Simulation summary

We ran DFT-LDA on rhombohedral GeN2Zn (space group R-3m) and found that its Debye temperature (elastic) is 597.9 K. We ran DFT (PBEsol) on monoclinic InO3Sc (space group Cm) and found that its Debye temperature (elastic) is 403.1 K. When Ga4PSb3 (space group Pmm2) (on the lattice of In4PSb3) is calculated with DFT (r2SCAN), the Debye temperature (elastic) is 247.0 K. When tetragonal In4N5Y (space group I4/m) is calculated with DFT (PBEsol), the Debye temperature (elastic) is 500.7 K.